First-principles data

According to r2SCAN+rVV10, NaBePO4 (sodium beryllium phosphate) (R3c) has a ρ_calc of 2.09 g cm⁻³ and an atomization energy per atom of 5.47 eV atom⁻¹. In the lab, NaBePO4 (beryllonite, P21/c) shows a density of 2.81 g/cm³ (298 K).
At the r2SCAN level, columbite calcium metaniobate shows a ρ_calc of 4.72 g cm⁻³, an E_hull (compound itself excluded from the hull) of -34 meV per atom and an atomization energy per atom of 6.68 eV atom⁻¹. In experiments on CaNb2O6 (Pbcn), the density is 4.78 g/cm³ (orthorhombic, single crystal, X-ray density, X-ray diffraction).